First-principles data

Task: estimate the r2SCAN meta-GGA result for the (131) surface of LaNiSi2 (Cmcm) (no spin).
Answer: surface formation energy 1.26 J/m²

Q: What does r2SCAN meta-GGA give for the (010) surface of Zr2Co3Ge4 (Cmce)?
A: The surface formation energy is 1.66 J/m².

Task: estimate the r2SCAN meta-GGA result for a (101̄2)-oriented surface of hexagonal HfTiB₄ (P6/mmm, No. 191).
Answer: surface formation energy 3.13 J/m²

Task: estimate the r2SCAN+rVV10 result for a (0 0 1)-oriented surface of monoclinic Ag₂CdSiTe₃Se (Cm, No. 8) (remark: may be polar).
Answer: surface formation energy 0.69 J/m²

Task: estimate the r2SCAN+U result for a (3 1 1)-oriented surface of spinel CdCr₂O₄ (Fd3̄m, No. 227) (remark: may be polar).
Answer: surface formation energy 1.74 J/m²

Task: estimate the r2SCAN+rVV10 result for the (10-17) surface of Bi4Te3Se3 (R3m).
Answer: surface formation energy 0.48 J/m²

Q: What does r2SCAN meta-GGA give for a (2 0 1̄)-oriented surface of monoclinic Ir₃₂PdIn₁₅B₃₂ (C2/m, No. 12)?
A: The surface formation energy is 1.80 J/m².

Q: What does r2SCAN meta-GGA give for the (0001) surface of LiBe4P3 (R-3m) (remark: may be polar)?
A: The surface formation energy is 1.17 J/m².

Q: What does r2SCAN meta-GGA give for a (0 1 0)-oriented surface of orthorhombic TmAuAl₂ (Cmcm, No. 63)?
A: The surface formation energy is 1.33 J/m².

Task: estimate the r2SCAN+U+rVV10 result for a (1 1 0)-oriented surface of orthorhombic Ga₂VO₄ (Imma, No. 74).
Answer: surface formation energy 1.28 J/m²

Task: estimate the r2SCAN+rVV10 result for the (131) surface of Ti3SiN (Cmcm).
Answer: surface formation energy 2.53 J/m²

Task: estimate the r2SCAN meta-GGA result for a (112̄1)-oriented surface of trigonal Nb₂W₃Mo₄ (P3̄m1, No. 164).
Answer: surface formation energy 3.43 J/m²